Computed values

Compound & Symmetry & System & Theory & Remark & Result \\
\hline
Ga3Al2PAs4 & Cm & - & TM & - & hole eff. mass (directional harmonic avg.) 0.215 m_0 \\
Ti3AgTe6 & R-3 & - & HSE06 & - & near-Fermi-level density of states (DOS, window half-width ≈ 0.2 eV) 0.408 states/eV per atom \\
SrAl & - & (11-20) film, thickness ≈ 9 Å, Sn substituted for the outermost Al & r2SCAN & - & near-Fermi-level density of states (DOS, window half-width ≈ 0.2 eV) 0.485 states/eV per atom \\
MgPbSSe & P-6m2 & (11-20) face, 8.0 Å thick & SCAN+rVV10 & - & electron affinity (EA) 3.52 eV \\
Mg3Pd4In2 & P-3m1 & neutral Mg-on-In antisite, 36-atom cell & OFR2 & - & near-Fermi-level density of states (DOS, window half-width ≈ 0.4 eV) 0.374 states/eV per atom \\
PtAg5 & P-62m & (10-10) face, 17.0 Å thick & HSE12s & - & vacuum work function 4.00 eV \\
Ni2Sn3 & - & (0001) film, thickness ≈ 12 Å, In substituted for the outermost Sn & r2SCAN & - & vacuum work function 3.95 eV \\
La3RuIn & P63/mmc & - & PBEsol & without LO-TO splitting & highest phonon wavenumber at q = 0 (without LO–TO splitting) 168 cm⁻¹ \\